Computed values

r²SCAN+U run on LiCoScF6 (P-31c) finished: mean atomic volume = 11.7 Å^3/atom
r2SCAN meta-GGA run on Ga3Sn(BO3)4 (#155) finished: energy above the convex hull = 75 meV per atom, cohesive energy per atom = 5.75 eV atom⁻¹, mass per unit volume = 4.88 g/cm^3, heat of formation with spin-orbit effects included = -2.213 eV atom⁻¹
r2SCAN meta-GGA run on Sr2Rh2Ga (#71) finished: ρλ figure of merit along the worst transport axis = 30.1 ×10⁻¹⁶ Ω m²
r²SCAN+rVV10 run on K2SrInCl5 (#36) finished: number of 3p electrons per potassium atom in filled states = 6.0, band center ε_3p − E_VBM of occupied K states = -12.62 eV, number of 5s electrons per indium atom in filled states = 1.9, band center ε_5s − E_VBM of occupied In states = -2.06 eV, number of 5p electrons per indium atom in filled states = 0.8, number of 3p electrons per chlorine atom in filled states = 5.7
r²SCAN+rVV10 run on SrLaAuTe3 (#63) finished: avg. Bader charge (Sr) = 1.50 e, avg. Bader charge (La) = 1.73 e, avg. Bader charge (Au) = -0.45 e, avg. Bader charge (Te) = -0.93 e
r²SCAN+U run on K3Fe(PO4)2 (P-3m1) finished: energy above the convex hull = 11 meV per atom, mass per unit volume = 3.20 g/cm^3
r2SCAN meta-GGA run on double perovskite LiNd2IrO6 finished: total magnetic moment without the 4f contribution = 0.00 μB per formula unit
r²SCAN+rVV10 run on kesterite Ag2ZnSnTe4 finished: conduction-band density-of-states effective mass = 0.076 m₀, 300 K effective density of conduction-band states N_C = 5.3e+17 per cm³, energy separation between the two lowest conduction bands = 1.46 eV, effective mass of a hole (m*_h) = 0.42 m₀, DOS effective mass m*_DOS (holes) = 0.52 m₀, VB effective density of states at 300 K = 9.3e+18 per cm³